We ran r2SCAN meta-GGA on CaScAlSiO₆ (P2₁/c) and found that its modulus of rigidity is 66 GPa and its E is 167 GPa.
When La₂NbO₄ (Ama2) is calculated with r2SCAN meta-GGA, the volume is 16 Å^3/atom.